DFT results

formula & case & method & remark & XPS binding energy of N 1s with respect to the Fermi level, calibrated to a single experimental line [eV] \\
\hline
amorphous SiO$_2$ sandwiched between TaN(001) electrodes with 4.0 additional O atoms/nm² & mean line of the regular N atoms inside the electrode in a stack & LAK ΔSCF on r2SCAN geometries & one small model of the interface & 397.99 \\